Computed values

Ru-site W at the coincidence interface of RuAl(110) on O-terminated α-quartz SiO2(0001), one solute atom per 1.26 nm², matched at 10:6 surface cells, rotated by 0°, SiO2 strained by 1.1% and -1% by r²SCAN (remark: not checked against measurements; an idealized interface, with no sites tried inside the SiO2; the partner has distorted; may not be fully relaxed; the host has moments that may be an artifact; the interface was relaxed in a higher electronic state; the conductor would break within itself first; the fracture surfaces are metastable; the bare oxygen-rich face may have a lower form) => bulk-to-free-surface segregation energy of a substitutional solute, bulk RuAl to RuAl fracture surface (negative ⇒ segregation favoured) -2.33 eV